First-principles data

When a (001)-oriented TaCo₂B₄ surface (space group Immm, no. 71) (d_slab = 12.4 Å) is calculated with r2SCAN meta-GGA, the average nearest-neighbor distance is 1.930 Å, the slab thickness between the outermost nuclei is 10.64 Å and the shortest nearest-neighbor distance is 1.783 Å.